Benchmark for KFeF4 (Cmcm)

Néel temperature: calculated: r2SCAN+U fit to orders, Monte Carlo 152 K; r2SCAN+U 151 K; r2SCAN linear response, Monte Carlo 193 K | expt.: 137 K